Calculated properties

DFT-PBEsol gives a (10-10) film of Pd₂AuCuSn₄ intermetallic (~11 Å thick, outermost Sn replaced by Pb) a work function Φ of 3.9 eV.

DFT-HSE06 predicts that the (110) facet of ZrRuIrAl intermetallic [No. 216] (t_film = 4.4 Å) has a work function Φ of 4.1 eV.

DFT-r2SCAN gives the (112̄0) facet of Ta₂Nb₂CN [No. 156] (t_film = 4.7 Å) a work function Φ of 3.5 eV.

DFT-PBEsol predicts that the (111) facet of Mn₃Ir intermetallic [No. 221] (t_film = 8.2 Å) (remark: doubtful) has a work function Φ of 5.2 eV.

DFT (LDA) gives the (010) facet of Ca₂Zn₃Al intermetallic [No. 8] (t_film = 8.9 Å) a work function Φ of 3.6 eV.

r²SCAN+D3(BJ) gives the (001) facet of strontium iridium silicide (SrIrSi) [No. 198] (t_film = 9.7 Å) a work function Φ of 2.1 eV.

DFT-HSE06 gives an As dopant on a S site (As_S) (site 6 of 7) in a sheet of ordered HfS₁.₄Se₀.₆ (1 in every 14 substituted) (remark: doubtful) a work function Φ of 6.4 eV.

MS-B86bl predicts that the (101̄0) facet of Ni₂Cu₃Al₃ intermetallic [No. 189] (t_film = 16.8 Å) has a work function Φ of 4.5 eV.

r²SCAN+rVV10 gives the (110) facet of RuNi₄Al₅ intermetallic [No. 123] (t_film = 8.3 Å) a work function Φ of 4.9 eV.

DFT-r2SCAN predicts that the (110) facet of La₂Fe₂P₂N [No. 12] (t_film = 10.4 Å) has a work function Φ of 2.1 eV.

optB88-vdW predicts that the (100) facet of zirconium niobium nickel silicide (ZrNbNiSi₂) [No. 12] (t_film = 8.7 Å) has a work function Φ of 3.6 eV.

HSE12s gives the (001) facet of Au₃Cu intermetallic [No. 59] (t_film = 9.8 Å) a work function Φ of 5.0 eV.

DFT-r2SCAN predicts that the (100) facet of lanthanum bismuth telluride (LaBiTe) [No. 62] (t_film = 16.0 Å) has a work function Φ of 4.4 eV.

DFT-PBEsol predicts that the (001) facet of yttrium scandium telluride (YSc₂Te₄) [No. 12] (t_film = 19.2 Å) has a work function Φ of 4.8 eV.

DFT-PBEsol predicts that the (110) facet of TiNiZnIn intermetallic [No. 216] (t_film = 6.6 Å) has a work function Φ of 4.6 eV.

DFT-r2SCAN gives the (112̄0) facet of BaLaAu₂Sn₂ intermetallic [No. 164] (t_film = 9.6 Å) a work function Φ of 3.6 eV.